the first transition state (TS1) for OH⁻ attack on Si(GeH3)(OH)2-GeH3 (a cluster representing SiGe) leading to Si–Ge bond rupture in water (1 further explicit water, etchant at 1 mol/L, associative path; at this point: Si-O forms and 2 H transfers) was studied in ωB97M-V/SMD//B3LYP-D4, where its Wiberg bond order (WBO) of the silicon–germanium bond to the leaving group equals 0.90, its net atomic charge of the silicon centre from intrinsic atomic orbitals equals 1.17 e, its net atomic charge of the leaving Ge from IAO population analysis equals 0.14 e and its Si-O WBO (bond being formed) equals 0.14.
the first transition state along the NH3-mediated Si–Ge hydrolysis pathway of an aqueous SiH2(OH)-GeH3 cluster representing SiGe (3 further explicit waters, etchant at 1 mol/L, associative path; at this point: Si-O forms and H transfer) was studied in ωB97M-V/SMD//B3LYP-D4, where its Wiberg bond order (WBO) of the silicon–germanium bond to the leaving group equals 0.93, its net atomic charge of the silicon centre from intrinsic atomic orbitals equals 0.91 e, its net atomic charge of the leaving Ge from IAO population analysis equals 0.13 e and its Si-O WBO (bond being formed) equals 0.35.
the second transition state in the aqueous oxidation of the Si-Ge bond of SiH(GeH3)(OH)-GeH3 (a cluster model of SiGe) by H2O2 with HCl (3 further explicit waters, etchant at 1 mol/L, its parts already together, multistep oxidation; at this point: Ge-O forms, Si-Ge breaks, O-O breaks and H transfer) was studied in ωB97M-V/SMD//B3LYP-D4, where its Wiberg bond order (WBO) of the silicon–germanium bond to the leaving group equals 0.68, its net atomic charge of the silicon centre from intrinsic atomic orbitals equals 0.90 e and its net atomic charge of the leaving Ge from IAO population analysis equals 0.15 e.
the first intermediate species in the splitting of the Si–Ge linkage of SiH2(GeH3)–GeH3 (a molecular cluster model of SiGe) by HF attack in water (4 further explicit waters, etchant at 1 mol/L, associative path; at this point: adduct) was studied in ωB97M-V/SMD//B3LYP-D4, where its Wiberg bond order (WBO) of the silicon–germanium bond to the leaving group equals 0.76, its net atomic charge of the silicon centre from intrinsic atomic orbitals equals 0.61 e, its net atomic charge of the leaving Ge from IAO population analysis equals 0.00 e and its new-bond Si–F Wiberg index equals 0.31.
the first intermediate (INT1) of the SiH2(GeH3)-GeH3 + HF2⁻ reaction in water (Si–Ge bond cleavage, cluster model of SiGe) (4 further explicit waters, etchant at 1 mol/L, associative path; at this point: adduct) was studied in ωB97M-V/SMD//B3LYP-D4, where its Wiberg bond order (WBO) of the silicon–germanium bond to the leaving group equals 0.76, its net atomic charge of the silicon centre from intrinsic atomic orbitals equals 0.60 e, its net atomic charge of the leaving Ge from IAO population analysis equals 0.00 e and its new-bond Si–F Wiberg index equals 0.31.